At the a test of r²SCAN's magnetic order (no splitting calculated) level, VCr3Mg2S8 in No. 166 (remark: not an altermagnet) shows a mean altermagnetic spin-splitting energy calculated with the HSE06 hybrid functional of 0.000 eV.